DFT results

| formula | space group | case | functional | remark | result | experiment |
|---|---|---|---|---|---|---|
| W2Mo3Si3 | Ibam | - | DFT (r2SCAN) | - | width of the energy window where the principal components of Re ε differ in sign 0.00 eV; chroma C* 3; lightness L* 78; a* value 3; yellowness (b*) -2; smallest principal plasma frequency ħω_p 3.37 eV | - |
| V3O7(OH) | P21/m | - | r2SCAN+rVV10 | without LO-TO splitting | highest phonon wavenumber at q = 0 (without LO–TO splitting) 3678 1/cm | - |
| Zr4Ir2N | Fd-3m | - | r2SCAN, harmonic | - | lowest Γ-point optical phonon frequency (r2SCAN, negative if imaginary) -52 1/cm; r2SCAN maximum zone-center phonon frequency without the nonanalytic correction 475 1/cm; softest cell-doubling zone-boundary phonon in r2SCAN (imaginary frequencies given as negative) -58 1/cm; frequency of the most unstable phonon mode from r2SCAN (negative, or 0 if all modes are stable) -58 1/cm; highest phonon frequency calculated with r2SCAN 477 1/cm | - |
| inverse spinel Zn2SnO4 | Imma, #74 | - | DFT (r2SCAN) | - | average volume per atom 12 Å³/atom | - |
| Ba3(BO3)As | P63/mmc, #194 | temperature: 300 | Boltzmann equation in the hybrid HSE06 | - | orientationally averaged κ_ph at room temperature from the BTE with HSE06 force constants 1.43 W m-1 K-1; smallest eigenvalue of κ_lat (HSE06, phonon BTE, T = 300 K) 1.18 W m-1 K-1; ratio of maximum to minimum directional lattice thermal conductivity at room temperature from the Boltzmann transport equation with HSE06 1.32; average phonon linewidth-to-frequency ratio at room temperature from the Boltzmann transport equation with HSE06 4.35 %; κ_C/(κ_P + κ_C) at room temperature (phonon BTE, HSE06) 9.93 % | - |
| V2Mo2O11 | R-3m, #166 | - | r2SCAN+rVV10 | - | heat of formation -2.2 eV per atom | - |
| double perovskite La2MgSnO6 | - | - | hybrid DFT (HSE06) | - | theoretical E_g (direct) 6.07 eV; mass density 6.63 g/cm3; energy relative to competing phases 1 meV/atom | - |
| YbAgSi | P-62m, #189 | - | DFT (r2SCAN) | - | heat of formation -0.5 eV per atom | - |
| orthorhombic BaSi2 | Pnma, #62 | - | hybrid DFT (HSE06) | - | theoretical bandgap energy 1.3 eV | band gap = 1.3 eV |
| BiSb3Te3 | R3m, #160 | temperature: 300 | r2SCAN+rVV10 | without scattering by electrons; metallic, and in good metals electrons carry most of the heat; the lattice part leaves out scattering by electrons, so may be too high | lattice thermal conductivity along the most conductive direction at room temperature (BTE, r2SCAN) 2.11 W m-1 K-1; κ_L (avg., isotopically pure, 300 K, r2SCAN-BTE) 1.58 W m-1 K-1; BTE-calculated LTC along the a axis at room temperature using r2SCAN 2.11 W m-1 K-1; b-axis κ_l at room temperature obtained by solving the BTE with the r²SCAN functional 2.11 W m-1 K-1; c-axis phonon thermal conductivity κ_ph at room temperature (Boltzmann transport equation, r²SCAN meta-GGA) 0.50 W m-1 K-1 | - |
| Ag2SiSe3 | Cc, #9 | (110) slab | DFT (r2SCAN) | - | surface energy 0.3 J m⁻² | - |
| CaMgZnAs2 | P3m1, #156 | - | r2SCAN+rVV10 | - | average volume per atom 22 Å³/atom | - |